Relaxed structures from a DFT study of these cases:
- MoCl5 adsorbed on a full inhibitor layer of 2,2,6,6-tetramethyl-3,5-heptanedione (enol) (bound by Hthd → C11H19O2* + ½ H2; 1.7 per nm²) on bare TiN(100)
- MoCl5 adsorbed on a full inhibitor layer of 2,2,6,6-tetramethyl-3,5-heptanedione (enol) (bound by Hthd → C11H19O2* + ½ H2; 1.7 per nm²), less one molecule per cell, on bare TiN(100)
- the reaction MoCl5 → MoCl4* + Cl* at a full inhibitor layer of 2,2,6,6-tetramethyl-3,5-heptanedione (enol) (bound by Hthd → C11H19O2* + ½ H2; 1.7 per nm²), less one molecule per cell, on bare TiN(100)

They can include metastable forms and reference structures, such as a clean host or a free molecule. Learned potentials proposed many of the starting structures, and made any amorphous part.

A slab (C33Cl5H57MoN80O6Ti80, net moment 0.9 μB), relaxed in r2SCAN+rVV10 with the first 80 atoms held:
262
Lattice="13.3585 0 0 0 13.3585 0 0 0 27.5" pbc="T T F"
N 0 0 6
N 6.679 0 6
Ti 4.676 0.668 6
Ti 11.355 0.668 6
N 2.672 1.336 6
N 9.351 1.336 6
Ti 0.668 2.004 6
Ti 7.347 2.004 6
N 5.343 2.672 6
N 12.023 2.672 6
Ti 3.34 3.34 6
Ti 10.019 3.34 6
N 1.336 4.008 6
N 8.015 4.008 6
Ti 6.011 4.676 6
Ti 12.691 4.676 6
N 4.008 5.343 6
N 10.687 5.343 6
Ti 2.004 6.011 6
Ti 8.683 6.011 6
N 0 6.679 6
N 6.679 6.679 6
Ti 4.676 7.347 6
Ti 11.355 7.347 6
N 2.672 8.015 6
N 9.351 8.015 6
Ti 0.668 8.683 6
Ti 7.347 8.683 6
N 5.343 9.351 6
N 12.023 9.351 6
Ti 3.34 10.019 6
Ti 10.019 10.019 6
N 1.336 10.687 6
N 8.015 10.687 6
Ti 6.011 11.355 6
Ti 12.691 11.355 6
N 4.008 12.023 6
N 10.687 12.023 6
Ti 2.004 12.691 6
Ti 8.683 12.691 6
Ti 0 0 8.112
Ti 6.679 0 8.112
N 4.676 0.668 8.112
N 11.355 0.668 8.112
Ti 2.672 1.336 8.112
Ti 9.351 1.336 8.112
N 0.668 2.004 8.112
N 7.347 2.004 8.112
Ti 5.343 2.672 8.112
Ti 12.023 2.672 8.112
N 3.34 3.34 8.112
N 10.019 3.34 8.112
Ti 1.336 4.008 8.112
Ti 8.015 4.008 8.112
N 6.011 4.676 8.112
N 12.691 4.676 8.112
Ti 4.008 5.343 8.112
Ti 10.687 5.343 8.112
N 2.004 6.011 8.112
N 8.683 6.011 8.112
Ti 0 6.679 8.112
Ti 6.679 6.679 8.112
N 4.676 7.347 8.112
N 11.355 7.347 8.112
Ti 2.672 8.015 8.112
Ti 9.351 8.015 8.112
N 0.668 8.683 8.112
N 7.347 8.683 8.112
Ti 5.343 9.351 8.112
Ti 12.023 9.351 8.112
N 3.34 10.019 8.112
N 10.019 10.019 8.112
Ti 1.336 10.687 8.112
Ti 8.015 10.687 8.112
N 6.011 11.355 8.112
N 12.691 11.355 8.112
Ti 4.008 12.023 8.112
Ti 10.687 12.023 8.112
N 2.004 12.691 8.112
N 8.683 12.691 8.112
Ti 4.705 0.677 10.225
Ti 11.38 0.691 10.224
N 2.671 1.342 10.234
Ti 0.637 2.001 10.233
Ti 7.316 2.006 10.238
Ti 3.363 3.326 10.238
N 1.336 4.002 10.248
Ti 6.03 4.662 10.239
Ti 12.678 4.668 10.244
N 4.005 5.336 10.241
Ti 1.978 6.017 10.215
Ti 4.696 7.327 10.201
Ti 11.363 7.343 10.244
N 2.669 8.012 10.233
Ti 0.633 8.675 10.205
Ti 7.356 8.665 10.204
N 5.346 9.352 10.227
Ti 3.335 10.017 10.215
Ti 10.043 9.998 10.211
N 1.337 10.686 10.226
N 8.024 10.686 10.232
Ti 6.021 11.371 10.205
Ti 12.697 11.36 10.216
N 4.006 12.028 10.223
N 10.683 12.028 10.238
Ti 1.989 12.711 10.198
Ti 8.663 12.706 10.23
N -0.001 0.001 10.251
N 6.682 0.002 10.262
N 9.348 1.341 10.25
N 5.341 2.675 10.284
N 12.015 2.677 10.284
Ti 10.021 3.35 10.251
N 8.018 4.007 10.274
N 10.681 5.347 10.271
Ti 8.675 6.023 10.346
N 6.686 6.671 10.27
N 13.353 6.673 10.265
N 9.356 8.011 10.258
N 12.024 9.353 10.264
Ti 2.671 1.34 12.227
Ti 9.341 1.319 12.248
Ti 1.322 4.014 12.244
Ti 4.003 5.329 12.229
Ti 2.676 8.022 12.211
Ti 5.324 9.354 12.207
Ti 1.353 10.689 12.212
Ti 8.003 10.71 12.218
Ti 4.017 12.006 12.198
Ti 10.696 12.023 12.222
N 4.65 0.645 12.312
N 11.338 0.645 12.323
N 0.68 2.01 12.343
N 7.346 1.988 12.325
N 10.018 3.327 12.335
N 5.982 4.684 12.337
N 12.71 4.665 12.344
N 2.026 6.01 12.337
N 4.631 7.36 12.287
N 11.363 7.37 12.297
N 0.699 8.705 12.292
N 7.331 8.716 12.273
N 10.03 10.064 12.281
N 6.002 11.331 12.314
N 12.699 11.357 12.309
N 2.024 12.672 12.277
N 3.322 3.341 12.374
Ti 7.969 3.985 12.389
Ti 10.759 5.321 12.373
N 8.684 6.017 12.384
Ti 0.037 6.717 12.422
Ti 6.655 6.727 12.438
Ti 9.353 8.058 12.388
Ti 12.055 9.371 12.441
N 3.341 10.019 12.387
N 8.698 12.678 12.365
Ti 0.01 13.344 12.391
Ti 6.674 13.343 12.427
Ti 5.314 2.626 12.494
Ti 12.014 2.61 12.473
H 2.772 0.21 14.209
O 0.115 13.339 14.303
O 0.131 6.863 14.355
O 12.175 9.408 14.399
O 6.589 13.243 14.385
O 11.848 2.328 14.529
O 5.289 2.448 14.482
Mo 8.533 6.248 14.549
H 9.457 1.952 14.716
Cl 9.303 8.487 14.721
Cl 7.871 3.941 14.788
H 1.6 4.892 14.798
Cl 10.836 5.489 14.754
Cl 6.293 7.162 14.794
H 6.503 10.627 14.778
H 10.201 10.821 14.951
H 1.019 11.259 14.97
H 2.778 11.415 14.993
H 8.132 11.274 15.056
H 9.741 0.271 15.248
H 13.333 4.274 15.178
H 5.369 4.839 15.178
H 11.58 11.908 15.2
C 2.805 0.52 15.256
H 2.64 1.597 15.329
H 3.666 4.398 15.359
C 0.442 0.322 15.493
C 7.221 10.922 15.548
H 3.801 0.295 15.633
C 9.52 1.287 15.582
C 0.904 4.651 15.61
C 0.022 6.988 15.613
C 1.871 11.577 15.581
C 6.397 13.292 15.639
C 11.883 1.837 15.694
C 5.456 2.261 15.731
C 12.187 9.186 15.653
C 10.839 11.28 15.705
C 4.599 4.586 15.899
C 1.737 13.064 16.004
H 8.545 1.301 16.068
H 7.469 10.036 16.132
C 13.033 1.194 16.23
H 1.344 3.86 16.218
H 2.634 6.75 16.202
C 12.787 8.078 16.246
H 4.57 11.349 16.196
C 5.951 1.077 16.298
H 10.112 3.934 16.301
H 10.217 11.915 16.33
H 1.924 10.911 16.443
C 6.636 12.005 16.446
C 10.601 1.819 16.538
C 0.645 5.889 16.471
H 4.459 5.442 16.556
C 11.518 10.221 16.571
C 5.015 3.367 16.705
H 13.189 11.578 16.853
H 2.951 2.683 16.971
Cl 8.583 6.322 16.98
C 1.963 6.461 17.014
C 5.295 11.504 16.997
C 10.211 3.193 17.079
H 9.759 8.966 17.065
H 7.023 4.133 17.165
H 13.159 1.199 17.302
H 12.076 5.316 17.31
H 12.742 8.034 17.324
H 8.554 12.595 17.291
H 5.92 1.026 17.377
C 12.58 10.905 17.445
C 10.523 9.566 17.548
H 5.445 10.547 17.504
C 1.924 13.231 17.511
H 11.052 13.262 17.521
C 3.836 2.892 17.569
H 9.25 3.118 17.593
C 13.095 5.505 17.646
H 2.471 5.712 17.625
H 1.774 7.341 17.633
C 7.578 12.253 17.629
C 6.15 3.736 17.675
H 4.876 12.21 17.714
H 1.893 0.921 17.804
C 10.716 0.907 17.765
H 10.949 3.539 17.805
H 2.897 12.836 17.803
H 13.23 10.178 17.936
H 4.084 1.998 18.143
H 0.124 4.6 18.121
H 10.038 10.36 18.123
H 1.16 12.693 18.073
H 9.738 0.846 18.246
H 7.716 11.319 18.179
H 12.088 11.493 18.223
H 6.455 2.88 18.282
H 3.581 3.683 18.278
H 11.041 8.92 18.259
H 7.181 12.996 18.323
H 5.792 4.513 18.354
H 13.061 6.285 18.409
H 11.404 1.327 18.502

A slab (C33H57N80O6Ti80), relaxed in r2SCAN+rVV10 with the first 80 atoms held:
256
Lattice="13.3585 0 0 0 13.3585 0 0 0 25" pbc="T T F"
N 0 0 6
N 6.679 0 6
Ti 4.676 0.668 6
Ti 11.355 0.668 6
N 2.672 1.336 6
N 9.351 1.336 6
Ti 0.668 2.004 6
Ti 7.347 2.004 6
N 5.343 2.672 6
N 12.023 2.672 6
Ti 3.34 3.34 6
Ti 10.019 3.34 6
N 1.336 4.008 6
N 8.015 4.008 6
Ti 6.011 4.676 6
Ti 12.691 4.676 6
N 4.008 5.343 6
N 10.687 5.343 6
Ti 2.004 6.011 6
Ti 8.683 6.011 6
N 0 6.679 6
N 6.679 6.679 6
Ti 4.676 7.347 6
Ti 11.355 7.347 6
N 2.672 8.015 6
N 9.351 8.015 6
Ti 0.668 8.683 6
Ti 7.347 8.683 6
N 5.343 9.351 6
N 12.023 9.351 6
Ti 3.34 10.019 6
Ti 10.019 10.019 6
N 1.336 10.687 6
N 8.015 10.687 6
Ti 6.011 11.355 6
Ti 12.691 11.355 6
N 4.008 12.023 6
N 10.687 12.023 6
Ti 2.004 12.691 6
Ti 8.683 12.691 6
Ti 0 0 8.112
Ti 6.679 0 8.112
N 4.676 0.668 8.112
N 11.355 0.668 8.112
Ti 2.672 1.336 8.112
Ti 9.351 1.336 8.112
N 0.668 2.004 8.112
N 7.347 2.004 8.112
Ti 5.343 2.672 8.112
Ti 12.023 2.672 8.112
N 3.34 3.34 8.112
N 10.019 3.34 8.112
Ti 1.336 4.008 8.112
Ti 8.015 4.008 8.112
N 6.011 4.676 8.112
N 12.691 4.676 8.112
Ti 4.008 5.343 8.112
Ti 10.687 5.343 8.112
N 2.004 6.011 8.112
N 8.683 6.011 8.112
Ti 0 6.679 8.112
Ti 6.679 6.679 8.112
N 4.676 7.347 8.112
N 11.355 7.347 8.112
Ti 2.672 8.015 8.112
Ti 9.351 8.015 8.112
N 0.668 8.683 8.112
N 7.347 8.683 8.112
Ti 5.343 9.351 8.112
Ti 12.023 9.351 8.112
N 3.34 10.019 8.112
N 10.019 10.019 8.112
Ti 1.336 10.687 8.112
Ti 8.015 10.687 8.112
N 6.011 11.355 8.112
N 12.691 11.355 8.112
Ti 4.008 12.023 8.112
Ti 10.687 12.023 8.112
N 2.004 12.691 8.112
N 8.683 12.691 8.112
Ti 4.707 0.677 10.23
Ti 11.384 0.675 10.227
N 2.673 1.341 10.242
N 9.349 1.331 10.243
Ti 0.638 1.999 10.226
Ti 7.317 1.995 10.231
Ti 3.36 3.333 10.238
Ti 10.038 3.323 10.216
N 1.338 4.005 10.247
N 8.02 4.001 10.238
Ti 6.005 4.657 10.214
Ti 12.687 4.675 10.239
N 4 5.342 10.239
N 10.687 5.345 10.243
Ti 1.982 6.023 10.223
Ti 8.685 6.015 10.224
N 6.68 6.676 10.235
Ti 4.679 7.336 10.218
Ti 11.383 7.357 10.224
N 2.666 8.015 10.241
N 9.356 8.016 10.24
Ti 0.642 8.671 10.224
Ti 7.342 8.692 10.218
N 5.342 9.354 10.236
Ti 3.339 10.014 10.224
Ti 10.039 10.008 10.217
N 1.337 10.685 10.242
N 8.022 10.688 10.238
Ti 6.018 11.375 10.215
Ti 12.695 11.355 10.235
N 4.005 12.028 10.238
N 10.684 12.027 10.245
Ti 1.988 12.708 10.214
Ti 8.662 12.697 10.238
N 6.681 0.001 10.268
N 5.342 2.672 10.265
N 12.023 2.675 10.265
N -0.001 6.675 10.268
N 12.024 9.356 10.26
N 0.001 13.356 10.26
Ti 2.682 1.344 12.229
Ti 9.342 1.328 12.233
Ti 1.326 4.018 12.238
Ti 8.01 4.021 12.217
Ti 4.017 5.337 12.232
Ti 10.687 5.341 12.231
Ti 6.683 6.688 12.223
Ti 2.677 8.015 12.228
Ti 9.345 8.015 12.225
Ti 5.34 9.343 12.226
Ti 1.339 10.69 12.229
Ti 8.006 10.692 12.23
Ti 4.012 12.011 12.216
Ti 10.692 12.013 12.237
N 4.655 0.659 12.331
N 11.335 0.65 12.319
N 0.688 2.02 12.319
N 7.37 2.012 12.335
N 10.002 3.347 12.333
N 6.021 4.694 12.338
N 11.332 7.337 12.324
N 0.691 8.695 12.324
N 9.998 10.02 12.343
N 6.003 11.336 12.342
N 12.695 11.354 12.341
N 2.023 12.681 12.325
Ti 0.003 0.003 12.405
Ti 6.67 0.003 12.43
Ti 5.352 2.667 12.422
Ti 12.021 2.662 12.423
N 3.325 3.349 12.373
N 12.688 4.677 12.354
N 2.023 6.01 12.355
N 8.681 6.012 12.394
Ti 13.355 6.693 12.429
N 4.679 7.347 12.388
N 7.344 8.684 12.387
Ti 12.026 9.344 12.406
N 3.342 10.019 12.396
N 8.697 12.681 12.377
O 6.572 0.002 14.425
O 0.062 0.12 14.356
O 11.96 2.521 14.38
O 5.442 2.661 14.403
O 13.351 6.788 14.401
O 12.012 9.295 14.368
H 2.699 0.407 14.498
H 9.303 2.404 14.614
H 10.214 11.034 14.734
H 1.643 4.945 14.814
H 5.675 5.124 14.804
H 6.233 10.879 14.946
H 10.481 4.467 14.954
H 3.987 4.746 15.173
H 7.94 11.258 15.192
H 11.746 11.816 15.174
H 0.801 11.366 15.272
H 2.549 11.553 15.254
H 0.175 4.283 15.542
C 0.233 0.447 15.571
C 2.626 0.688 15.553
H 9.564 0.97 15.636
H 2.442 1.764 15.628
C 9.42 2.054 15.646
C 11.838 2.188 15.6
C 5.641 2.548 15.648
C 4.965 4.96 15.616
C 0.002 7.017 15.648
H 2.677 7.046 15.606
C 12.02 9.128 15.622
C 10.848 11.339 15.573
C 6.392 0.152 15.67
C 6.992 11.075 15.706
C 1.121 4.781 15.761
C 1.652 11.73 15.854
H 3.589 0.471 16.017
C 10.524 4.276 16.03
H 9.37 9.035 15.973
C 12.726 1.315 16.246
H 8.492 2.264 16.176
H 4.884 5.877 16.201
H 10.307 12.077 16.166
C 1.493 13.231 16.211
C 6.025 1.36 16.279
C 10.616 2.77 16.303
C 12.682 8.075 16.265
H 7.105 10.186 16.329
H 1.727 4.113 16.376
H 7.505 4.447 16.365
H 11.387 4.809 16.429
C 11.195 10.126 16.442
C 5.434 3.811 16.506
H 9.628 4.695 16.491
C 0.911 6.113 16.487
C 2.245 6.87 16.596
H 4.483 11.719 16.573
C 6.593 12.272 16.566
H 1.734 11.112 16.751
C 9.91 9.392 16.854
C 6.77 4.22 17.14
H 2.101 7.835 17.087
H 3.47 3.175 17.208
H 2.959 6.287 17.18
H 8.626 12.806 17.152
H 12.743 1.314 17.325
H 12.688 8.095 17.343
C 5.279 11.939 17.287
H 6.029 1.372 17.361
H 9.254 10.069 17.404
H 12.866 11.102 17.436
H 10.137 8.533 17.488
C 4.411 3.544 17.618
C 7.674 12.552 17.619
C 1.557 0.083 17.723
C 11.928 10.609 17.697
C 10.593 2.511 17.806
H 7.176 3.431 17.776
H 6.635 5.117 17.75
H 12.753 5.404 17.896
C 0.391 5.847 17.903
H 5.418 11.057 17.919
H 4.95 12.763 17.922
H 1.544 1.145 17.978
H 10.59 1.441 18.026
H 2.484 13.015 18.111
H 9.685 2.943 18.235
H 4.207 4.468 18.167
H 11.303 11.333 18.227
H 7.823 11.667 18.244
H 0.723 12.956 18.234
H 7.395 0.019 18.276
H 4.777 2.807 18.335
H 11.45 2.966 18.309
H 1.067 5.152 18.407
H 12.148 9.795 18.389
H 0.356 6.757 18.506

A slab (C33H57N80O6Ti80), relaxed in r2SCAN+rVV10 with the first 80 atoms held:
256
Lattice="13.3585 0 0 0 13.3585 0 0 0 25" pbc="T T F"
N 0 0 6
N 6.679 0 6
Ti 4.676 0.668 6
Ti 11.355 0.668 6
N 2.672 1.336 6
N 9.351 1.336 6
Ti 0.668 2.004 6
Ti 7.347 2.004 6
N 5.343 2.672 6
N 12.023 2.672 6
Ti 3.34 3.34 6
Ti 10.019 3.34 6
N 1.336 4.008 6
N 8.015 4.008 6
Ti 6.011 4.676 6
Ti 12.691 4.676 6
N 4.008 5.343 6
N 10.687 5.343 6
Ti 2.004 6.011 6
Ti 8.683 6.011 6
N 0 6.679 6
N 6.679 6.679 6
Ti 4.676 7.347 6
Ti 11.355 7.347 6
N 2.672 8.015 6
N 9.351 8.015 6
Ti 0.668 8.683 6
Ti 7.347 8.683 6
N 5.343 9.351 6
N 12.023 9.351 6
Ti 3.34 10.019 6
Ti 10.019 10.019 6
N 1.336 10.687 6
N 8.015 10.687 6
Ti 6.011 11.355 6
Ti 12.691 11.355 6
N 4.008 12.023 6
N 10.687 12.023 6
Ti 2.004 12.691 6
Ti 8.683 12.691 6
Ti 0 0 8.112
Ti 6.679 0 8.112
N 4.676 0.668 8.112
N 11.355 0.668 8.112
Ti 2.672 1.336 8.112
Ti 9.351 1.336 8.112
N 0.668 2.004 8.112
N 7.347 2.004 8.112
Ti 5.343 2.672 8.112
Ti 12.023 2.672 8.112
N 3.34 3.34 8.112
N 10.019 3.34 8.112
Ti 1.336 4.008 8.112
Ti 8.015 4.008 8.112
N 6.011 4.676 8.112
N 12.691 4.676 8.112
Ti 4.008 5.343 8.112
Ti 10.687 5.343 8.112
N 2.004 6.011 8.112
N 8.683 6.011 8.112
Ti 0 6.679 8.112
Ti 6.679 6.679 8.112
N 4.676 7.347 8.112
N 11.355 7.347 8.112
Ti 2.672 8.015 8.112
Ti 9.351 8.015 8.112
N 0.668 8.683 8.112
N 7.347 8.683 8.112
Ti 5.343 9.351 8.112
Ti 12.023 9.351 8.112
N 3.34 10.019 8.112
N 10.019 10.019 8.112
Ti 1.336 10.687 8.112
Ti 8.015 10.687 8.112
N 6.011 11.355 8.112
N 12.691 11.355 8.112
Ti 4.008 12.023 8.112
Ti 10.687 12.023 8.112
N 2.004 12.691 8.112
N 8.683 12.691 8.112
Ti 4.707 0.677 10.229
Ti 11.385 0.675 10.226
N 2.673 1.34 10.243
N 9.35 1.331 10.243
Ti 0.638 1.997 10.225
Ti 7.316 1.995 10.229
Ti 3.361 3.334 10.236
Ti 10.038 3.324 10.216
N 1.339 4.004 10.245
N 8.02 4.001 10.238
Ti 6.005 4.656 10.215
Ti 12.687 4.676 10.237
N 4 5.343 10.238
N 10.687 5.346 10.24
Ti 1.982 6.022 10.22
Ti 8.684 6.016 10.223
N 6.681 6.676 10.236
Ti 4.68 7.338 10.219
Ti 11.383 7.358 10.225
N 2.666 8.015 10.241
N 9.356 8.015 10.241
Ti 0.64 8.672 10.225
Ti 7.343 8.693 10.219
N 5.342 9.355 10.236
Ti 3.338 10.015 10.223
Ti 10.04 10.008 10.22
N 1.336 10.684 10.24
N 8.022 10.688 10.238
Ti 6.018 11.374 10.215
Ti 12.694 11.354 10.237
N 4.003 12.029 10.238
N 10.684 12.026 10.245
Ti 1.985 12.707 10.216
Ti 8.661 12.697 10.236
N 6.681 0 10.265
N 5.342 2.671 10.265
N 12.022 2.675 10.262
N -0.001 6.674 10.264
N 12.024 9.356 10.264
N 0.001 13.355 10.261
Ti 2.68 1.343 12.229
Ti 9.342 1.329 12.229
Ti 1.329 4.017 12.235
Ti 8.011 4.019 12.216
Ti 4.017 5.338 12.23
Ti 10.687 5.341 12.229
Ti 6.683 6.688 12.224
Ti 2.677 8.015 12.227
Ti 9.345 8.016 12.227
Ti 5.34 9.342 12.224
Ti 1.335 10.689 12.229
Ti 8.006 10.693 12.231
Ti 4.011 12.011 12.216
Ti 10.694 12.013 12.235
N 4.653 0.659 12.333
N 11.334 0.652 12.319
N 0.688 2.02 12.319
N 7.369 2.012 12.333
N 10 3.348 12.332
N 6.021 4.694 12.339
N 12.688 4.676 12.347
N 2.024 6.009 12.349
N 11.332 7.336 12.325
N 0.691 8.694 12.325
N 9.999 10.021 12.349
N 6.002 11.337 12.339
N 12.693 11.354 12.347
N 2.023 12.683 12.332
Ti 0.003 0.007 12.412
Ti 6.671 0.005 12.425
Ti 5.351 2.667 12.425
Ti 12.02 2.665 12.412
N 3.325 3.349 12.373
N 8.681 6.012 12.393
Ti 13.356 6.688 12.419
N 4.679 7.346 12.389
N 7.344 8.684 12.389
Ti 12.025 9.342 12.42
N 3.342 10.018 12.394
N 8.697 12.681 12.373
O 6.578 0.014 14.41
O 0.065 0.13 14.366
O 11.959 2.538 14.366
O 5.443 2.658 14.41
O 0.01 6.762 14.388
O 12.013 9.265 14.389
H 9.272 2.304 14.636
H 2.748 0.374 14.662
H 10.308 4.404 14.825
H 1.708 4.954 14.77
H 5.698 5.119 14.838
H 6.325 10.908 14.832
H 10.307 11.066 14.771
H 1.726 11.626 14.825
H 4.005 4.743 15.182
H 8.016 11.29 15.18
H 0.213 4.247 15.403
H 11.799 11.775 15.408
C 0.193 0.447 15.588
C 11.819 2.214 15.585
C 4.978 4.95 15.64
C 0.009 6.962 15.638
C 12.005 9.058 15.638
C 7.044 11.079 15.636
C 6.384 0.138 15.655
C 2.6 0.628 15.717
C 9.41 2.036 15.689
C 5.629 2.53 15.657
C 1.147 4.736 15.684
H 2.688 7.017 15.71
H 9.325 9.001 15.714
C 10.865 11.284 15.687
H 9.573 0.957 15.757
H 2.434 1.706 15.797
C 10.475 4.301 15.9
C 1.538 11.718 15.898
H 0.634 11.153 16.129
H 3.522 0.389 16.246
C 12.682 1.329 16.243
H 8.484 2.271 16.212
H 11.376 4.864 16.154
H 4.892 5.861 16.233
H 7.131 10.167 16.228
C 6.003 1.333 16.279
C 10.602 2.819 16.274
H 1.731 4.04 16.288
C 12.683 8.008 16.267
H 10.279 11.978 16.291
C 1.404 13.197 16.283
H 7.513 4.393 16.398
H 9.634 4.759 16.423
H 2.371 11.256 16.432
H 4.505 11.626 16.392
C 5.431 3.789 16.524
C 0.897 6.028 16.467
C 11.117 9.991 16.469
C 6.585 12.236 16.521
C 2.219 6.788 16.671
C 9.796 9.23 16.674
H 3.448 3.204 17.221
C 6.769 4.178 17.166
H 2.046 7.725 17.203
H 9.971 8.293 17.205
C 5.248 11.841 17.162
H 8.563 12.834 17.221
H 12.677 1.325 17.321
H 2.913 6.179 17.253
H 12.679 8.005 17.346
H 9.102 9.839 17.257
H 6 1.331 17.361
C 4.404 3.53 17.633
C 7.61 12.498 17.631
C 10.614 2.655 17.791
H 7.155 3.383 17.807
H 6.641 5.077 17.775
H 12.678 5.247 17.764
C 0.314 5.688 17.843
C 11.703 10.331 17.843
H 12.699 10.767 17.762
H 5.379 10.94 17.768
H 4.858 12.632 17.805
C 1.376 13.348 17.802
H 1.376 1.041 18.099
H 10.611 1.602 18.08
H 9.721 3.119 18.215
H 11.488 3.133 18.242
H 4.236 4.448 18.204
H 7.785 11.58 18.198
H 0.499 12.866 18.24
H 2.266 12.882 18.23
H 4.746 2.765 18.331
H 0.966 4.964 18.339
H 11.055 11.059 18.339
H 7.262 13.258 18.332
H 0.249 6.564 18.49
H 11.765 9.456 18.491
